{"formula": "Ti2Ir", "sg": "I4/mmm", "case": "neutral Ir vacancy, 27-atom cell", "xc": "MS-PBEl", "density of states within about 0.4 eV of the Fermi energy [states/eV per atom]": 0.686}
{"formula": "Zr2In", "sg": "P63/mmc", "case": "neutral In vacancy, 36-atom cell", "xc": "DFT-r2SCAN", "average nearest-neighbor outward relaxation at the defect site [Å]": -0.206, "maximum atomic displacement in the host lattice [Å]": 0.877}
{"formula": "In3 N2 P1", "sg": "#156", "case": "Cd(In) (site 3 of 6), sublattice concentration 1/18", "xc": "DFT-r2SCAN", "lattice parameter a [Å]": 3.714, "lattice constant c [Å]": 18.52, "mean distance between the dopant and the closest atom [Å]": 2.185, "volumetric strain based on volume per atom [%]": -0.735}
{"formula": "Hf3Ir2CuAl3", "sg": "P31m", "case": "Pt substituting for Ir, 1 in 6", "xc": "DFT-r2SCAN", "substitution energy [eV]": -0.22}